Simulation summary

At the HSE06, with a core hole and no reference level, Ti9SnO20 [I-4] (element: O) shows a mean EB(O 1s) from core-hole HSE06 of 526.28 eV.
According to HSE06, with a core hole and no reference, pyrochlore La2Hf2O7 [Fd-3m] has a mean EB(O 1s) from core-hole HSE06 of 526.20 eV.
At the HSE06, with a core hole and no reference level, CuNbO3 [C2/m] shows a mean EB(O 1s) from core-hole HSE06 of 528.49 eV.